DFT results

Al₃Ru (#136)
functional: DFT (PBEsol)
cell volume per atom: 17.2 Å³/atom

Sn₃Ga₃Au₂Ir₂ (#6)
functional: PET-MAD-S 1.6 (machine-learned potential)
cell volume per atom: 19.6 Å³/atom